DFT-r2SCAN predicts that ScAuGaAl4 (space group P4/mmm) has an intrinsic resistivity at 300 K of 24.0 micro-ohm cm. DFT-r2SCAN gives Ca3AlN (space group Pm-3m) an intrinsic resistivity at 300 K of 27.6 micro-ohm cm. DFT-r2SCAN predicts that TiCuGaAl (space group Pmmm) has an intrinsic resistivity at 300 K of 11.8 micro-ohm cm. DFT-PBEsol gives Ti2VC2Si (space group P63mc) an intrinsic resistivity at 300 K of 29.4 micro-ohm cm. DFT-PBEsol predicts that ScZrN (space group P3m1) has an intrinsic resistivity at 300 K of 38.0 micro-ohm cm. DFT-PBEsol predicts that HfPdAgSi2 (space group I-4m2) (same cell size and shape as HfPdCuSi2) has an intrinsic resistivity at 300 K of 18.1 micro-ohm cm. DFT-PBEsol predicts that CaLaPdCu (space group F-43m) has an intrinsic resistivity at 300 K of 29.2 micro-ohm cm. DFT-PBEsol gives TiMoC (space group P31m) an intrinsic resistivity at 300 K of 91.0 micro-ohm cm.